Simulation summary

| formula | space group | system | method | remark | overall reaction energy per atom removed [eV] |
|---|---|---|---|---|---|
| LaF$_3$ bulk | P-3c1 | etch reaction LaF3(s) + 2 C2H6(g) → LaF(C2H5)2(g) + 2 HF(g) | rev-vdW-DF2//r2SCAN+rVV10 | only r2SCAN+rVV10 has a lab check's verdict | 9.44 |
| fluorinated m-HfO$_2$($\bar{1}$11), F areal density 18.3 × 10¹⁴ cm⁻² | - | reaction Hf* + 4 F* + 2 H(Me2amd)(g) → Hf vacancy + HfF2(Me2amd)2(g) + 2 HF(g) (Me2amd = N,N'-dimethylacetamidinate) at a top Hf atom (originally bonded to already come out onto the surface, 6.3 Å from its site, and has 6 F), in a rebuilt form of the surface, 1.31 nm² cell | HSE06-D3(BJ)//r2SCAN+rVV10 | r2SCAN+rVV10 missed its lab check on which materials etch; the surface has many rebuilt forms, and lower ones may exist; the surface is metastable, as it has a lower form | 3.17 |
| chlorine-terminated m-HfO$_2$($\bar{1}$11) with a Cl surface density of 9.2 nm⁻² | - | reaction Hf* + 4 Cl* + 2 CH4(g) → Hf vacancy + HfCl2(CH3)2(g) + 2 HCl(g) at a top Hf atom (originally bonded to 4 O and 3 Cl), 1.31 nm² cell | rev-vdW-DF2//r2SCAN+rVV10 | r2SCAN+rVV10 missed its lab check on which materials etch; includes the strain of a crowded layer; may include a rearrangement of the surface | 4.96 |
| InF$_3$ bulk | R-3c | etch reaction InF3(s) + 2 C2H6(g) → InF(C2H5)2(g) + 2 HF(g) | r2SCAN+rVV10 | - | 5.11 |
| glassy AlF$_3$ | - | reaction Al* + 3 F* + 3 HBr(g) → Al vacancy + AlBr3(g) + 3 HF(g) at a top Al atom (originally bonded to 5 F), 1.39 nm² cell | RPBE//r2SCAN+rVV10 | r2SCAN+rVV10 missed its lab check on which materials etch; one site of one small amorphous model | 3.02 |
| adsorbate-free Y$_2$O$_3$(111) (bixbyite) | - | reaction Y* + 3 HCl(g) + TMEDA(g) → Y vacancy holding 3 H + YCl3(TMEDA)(g) (TMEDA = tetramethylethylenediamine) at a top Y atom (originally bonded to 5 O), 1.94 nm² cell | ωB97M-V//r2SCAN+rVV10 | not checked against measurements | -2.62 |
| fluorinated α-Al$_2$O$_3$(0001) with 10.2×10¹⁴ F/cm² | - | reaction Al* + 3 F* + Hhfac(g) → Al vacancy + AlF2(hfac)(g) + HF(g) at a top Al atom (originally bonded to 3 F and 3 O), in a rebuilt form of the surface, 1.37 nm² cell | r2SCAN+rVV10 | this method missed its lab check on which materials etch; the starting site has a lower form; the surface has many rebuilt forms, and lower ones may exist | 3.78 |
| rutile-structured SnO$_2$(110) after surface fluorination to 9.3 F/nm² | - | reaction Sn* + 4 F* + 4 CH4(g) → Sn vacancy + Sn(CH3)4(g) + 4 HF(g) at a top Sn atom (originally bonded to 5 O and 1 F), 1.29 nm² cell | r2SCAN+rVV10 | this method missed its lab check on which materials etch; sensitive to the slab's thickness; the last uptake includes an O atom's return to its site | 9.30 |
| glassy HfF$_4$ | - | reaction Hf* + 4 F* + HNMe2(g) → Hf vacancy + HfF3(NMe2)(g) + HF(g) at a top Hf atom (originally bonded to 6 F), 1.39 nm² cell | HSE06-D3(BJ)//r2SCAN+rVV10 | r2SCAN+rVV10 missed its lab check on which materials etch; one site of one small amorphous model | 3.76 |
| NiCl2(10-14) | - | reaction Ni* + 2 Cl* + 2 PMe3(g) → Ni vacancy + NiCl2(PMe3)2(g) at a top Ni atom (originally bonded to 5 Cl), 1.44 nm² cell | RPBE//r2SCAN+rVV10 | not checked against measurements; another spin state is close in energy; its electronic state is in doubt | -1.03 |
| F-terminated β-Ga$_2$O$_3$(010) (11.6 F/nm²) | - | reaction Ga* + 3 F* + 2 SiCl4(g) → Ga vacancy + GaFCl2(g) + 2 SiFCl3(g) at a top Ga atom (originally bonded to 3 F and 2 O), 1.37 nm² cell | r2SCAN+rVV10 | this method missed its lab check on which materials etch; the surface is metastable, as it has a lower form | 3.09 |
| β-ZrF4(100) | - | reaction Zr* + 4 F* + 3 HCOOH(g) → Zr vacancy + ZrF(HCOO)3(g) + 3 HF(g) at a top Zr atom (originally bonded to 6 F), 1.54 nm² cell | HSE06-D3(BJ)//r2SCAN+rVV10 | r2SCAN+rVV10 missed its lab check on which materials etch | 3.70 |
| (100) crystal plane of beta-phase ZrF$_4$, as a surface | - | reaction Zr* + 4 F* + pyridine(g) → Zr vacancy + ZrF4(py)(g) (py = pyridine) at a top Zr atom (originally bonded to 6 F), 1.54 nm² cell | ωB97M-V//r2SCAN+rVV10 | not checked against measurements | 2.37 |
| PdCl$_2$ bulk | Pnnm | etch reaction PdCl2(s) + TMEDA(g) → PdCl2(TMEDA)(g) (TMEDA = tetramethylethylenediamine) | HSE06-D3(BJ)//r2SCAN+rVV10 | only r2SCAN+rVV10 has a lab check's verdict | -0.23 |
| clean wurtzite ZnO(10$\bar{1}$0) surface | - | reaction Zn* + 2 HCl(g) + N2H4(g) → Zn vacancy holding 2 H + ZnCl2(N2H4)(g) at a top Zn atom (originally bonded to 3 O), 1.34 nm² cell | HSE06-D3(BJ)//r2SCAN+rVV10 | not checked against measurements | -2.19 |
| glassy AlOF | - | reaction Al* + 3 F* + SiBr4(g) → Al vacancy + AlF2Br(g) + SiFBr3(g) at a top Al atom (originally bonded to 4 F and 2 O), in a rebuilt form of the surface, 1.39 nm² cell | RPBE//r2SCAN+rVV10 | r2SCAN+rVV10 missed its lab check on which materials etch; one site of one small amorphous model | 2.78 |
| bare bixbyite In2O3(111) | - | reaction In* + 3 HCl(g) + NMe3(g) → In vacancy holding 3 H + InCl3(NMe3)(g) at a top In atom (originally bonded to 5 O), 1.78 nm² cell | HSE06-D3(BJ)//r2SCAN+rVV10 | not checked against measurements; the last uptake includes an O atom's return to its site | -2.99 |
| MgCl$_2$ (10$\bar{1}$4) surface | - | reaction Mg* + 2 Cl* + DME(g) → Mg vacancy + MgCl2(DME)(g) (DME = 1,2-dimethoxyethane) at a top Mg atom (originally bonded to 5 Cl), 1.56 nm² cell | rev-vdW-DF2//r2SCAN+rVV10 | not checked against measurements | 1.38 |
| YF$_3$ (010) surface | - | reaction Y* + 3 F* + 3 Si(CH3)3(OCH3)(g) → Y vacancy + Y(OCH3)3(g) + 3 SiF(CH3)3(g) at a top Y atom (originally bonded to 8 F), 1.66 nm² cell | r2SCAN+rVV10 | this method missed its lab check on which materials etch | 6.70 |
| ZnF$_2$ (110) surface | - | reaction Zn* + 2 F* + CH4(g) → Zn vacancy + ZnF(CH3)(g) + HF(g) at a top Zn atom (originally bonded to 5 F), 1.65 nm² cell | HSE06-D3(BJ)//r2SCAN+rVV10 | r2SCAN+rVV10 missed its lab check on which materials etch | 4.14 |